Calculated properties

- atomic O adsorbed on TiN(111), with a full layer of NH in the places of the next N, coverage 1.08 per nm²: RPA@PBEsol//r2SCAN+rVV10 (remark: not checked against measurements; an idealized termination; a bond of the surface opens) binding energy to the surface (negative if bound) -4.37 eV
- wurtzite GaN (#186), substitutional phosphorus on the gallium site, charge +2, C3v symmetry, local vibrational mode: the 2nd highest of 5, mainly a stretch of N-P, degenerate: r2SCAN meta-GGA harmonic ¹⁴N → ¹⁵N isotope shift for an N atom 1.70 Å from the defect P atom -15.2 1/cm
- (101)-oriented alpha-cristobalite SiO₂ with 4.9 Q3 Si-OH surface sites per nm², band of the bend of CH bonded to two C and Hf (the 2nd highest in wavenumber of 6 such; one mode per cell) at the reacting site after the step O-Hf(C5H5)(NMe2)2* → O-HfH(C5H5)(NMe2)* + MeN=CH2 (earlier: HfCp(NMe2)3 binds at O-H and loses NMe2 as HNMe2), 1.6 nm² cell: r2SCAN+rVV10 (remark: not checked against measurements; the product may have lower forms) surface-normal component of the infrared intensity per cell 0.1 km/mol
- hexagonal ZrB₂ (#191), Co impurity, rich limits set by the pure elements or spontaneous vacancies, ignoring other compounds: PBEsol on r2SCAN geometries (remark: the same calculation in r2SCAN missed its lab check; may not be converged with the cell's size; this route is in doubt) activation energy for Zr-vacancy-mediated diffusion at equilibrium under Zr-rich conditions, referenced to the most stable site 13.73 eV, equilibrium Ea for Zr-vacancy-assisted diffusion from the ground-state site, B-rich 6.83 eV
- V_O defect in amorphous In-Ga-Zn oxide, In/Ga/Zn = 5/1/3, 168-atom sample no. 1: HSE06 (relaxed in HSE06) (remark: a learned potential made the glass; not checked against measurements; the RPA puts such levels lower in energy; corrected for the glass's own relaxation) E_CBM − ε(+2/0), each charge state in its own ground-state site -0.39 eV
- cubic Cu (#225), vacancy: RPBE (remark: the same calculation in r2SCAN missed its lab check on diffusion in compounds, but not in pure metals) migration barrier Em 0.69 eV, activation energy of diffusion, formation plus migration 1.68 eV
- InCl3 adsorbed on hydroxylated wurtzite ZnO(0001), with 5.6 bridging OH per nm², coverage 0.92 per nm², intact: rev-vdW-DF2//r2SCAN+rVV10 (remark: not checked against measurements; the slab has an unscreened polarization field; counts from the monomer, though the vapour can be largely dimers; a bond of the surface opens) binding energy to the surface (negative if bound) -3.22 eV
- reaction 2 RuAl(s) + Al(CH3)3(g) → Ru2Al3(s) + 3/4 C(s) + 9/4 CH4(g): RPBE//rev-vdW-DF2 (remark: this method missed its lab check, putting depositions too far uphill) reaction energy without zero-point or thermal corrections -1.98 eV, free energy change of the reaction at 200 °C, 1 bar of each gas -2.27 eV, free energy change of the reaction at 300 °C, 1 bar of each gas -2.34 eV, free energy change of the reaction at 400 °C, 1 bar of each gas -2.40 eV
- polar o-HfO₂ with 50% of the cations replaced by Zr, stress-free, one quasi-random Hf16Zr16O64 cell, uniform polarization reversal with the polar and spacer layers swapping roles: r2SCAN+rVV10 average anion displacement during polarization switching, measured against the cations 0.574 Å, effective charge of an anion over its travel -1.96 e
- gas-phase dissociation ZrF4(NH3)⁺ (in loosely held pieces) → ZrF4 + NH3⁺: ωB97M-V//ωB97X-D3(BJ) (remark: not checked against measurements) dissociation energy at 0 K 0.65 eV
- monoclinic InGaZnO₄ (#10), substitutional manganese on the gallium site, Ga and Zn ordered in rows, charge 0, spin 2, about Cs symmetry, nucleus: Ga with 5 O at 1.87 to 2.18 Å, 3.33 Å from the atom with the most spin, mean of 2 alike: DD-PBE0 on HSE06 geometries ⁶⁹Ga nuclear quadrupole coupling eQV_zz/h 12.0 MHz, net spin within the atom's Voronoi cell 0.005 electrons
- ligand substitution [Cu(NO₃)(H₂O)₅]⁺ + NO₃⁻ → [Cu(NO₃)₂(H₂O)₄] + H₂O in aqueous solution, ligand, in any protonation state: nitrate: ωB97M-V/SMD//B3LYP-D4 with no outer waters (remark: this method missed its lab check; the method's mean absolute error on like measurements is 8.1 log units) binding constant expressed as log10 K at 25 °C 1.0, standard free energy of reaction (ΔG°_r, 25 °C) -5.6 kJ mol⁻¹
- second intermediate in the aqueous cleavage of the Ge-Ge bond of Ge(GeH3)F2-GeH3 (a cluster model of germanium) by HF2⁻, 3 further explicit waters, etchant at 1 mol/L, associative path; at this point: with the bond broken and a new group on the center: ωB97M-V/SMD//B3LYP-D4 intrinsic atomic orbital partial charge on the central germanium atom 1.49 e, IAO charge on the leaving Ge -0.38 e
- bare Ru(0001) surface versus a methylated amorphous SiO₂ surface used to model SiOCH, with 2.8 Si-CH₃ and 1.4 OH per nm², initial uptake of tricarbonyl(1,3-cyclohexadiene)ruthenium after the inhibitor acetylacetone (enol) (100 Pa; a layer with a one-molecule gap in each cell wherever it stays), precursor at 10 Pa: transition-state theory on rev-vdW-DF2//r2SCAN+rVV10 (no better than guessing on published processes) (remark: this method missed its lab check on sticking probabilities; first steps on ideal surfaces, not a film's selectivity; one patch of a glass that a learned potential made; the limits are for a further step that takes 1 s or no time; the slab may have a lower form; this approach missed its lab check on selectivity; uptake on Ru(0001) may be too high) log10 uptake-rate ratio, Ru(0001) over SiOCH, at 150 °C (lower bound) 15.1, log10 uptake-rate ratio, Ru(0001) over SiOCH, at 250 °C (lower bound) 13.5, log10 uptake-rate ratio, Ru(0001) over SiOCH, at 350 °C (lower bound) 12.4, upper limit of log10 of the uptake rate on Ru(0001) over that on SiOCH at 150 °C 17.6, upper limit of log10 of the uptake rate on Ru(0001) over that on SiOCH at 250 °C 15.3, upper limit of log10 of the uptake rate on Ru(0001) over that on SiOCH at 350 °C 13.7
- stack of monoclinic HfO2(010) between Pt(111) electrodes, interface 2: LAK (remark: one small model of the interface; run without spin; the same calculation in HSE06 failed its lab check on electron barriers) p-type Schottky barrier height (Fermi level to oxide VBM) 2.57 eV
- reaction Ir(EtCp)(CO)2* → Ir(EtCp)(CO)* + CO* on Ir(111): harmonic transition-state theory on RPBE//rev-vdW-DF2 base-10 logarithm of the forward reaction rate constant in s⁻¹ at 200 °C 13.0, base-10 logarithm of the forward reaction rate constant in s⁻¹ at 300 °C 13.1, base-10 logarithm of the forward reaction rate constant in s⁻¹ at 400 °C 13.1, log10 of the reverse rate coefficient in s⁻¹ per surface site at 300 °C, for unit coverages of the reacting species 2.1, log10 of the reaction probability per incident gas molecule at 300 °C 0.0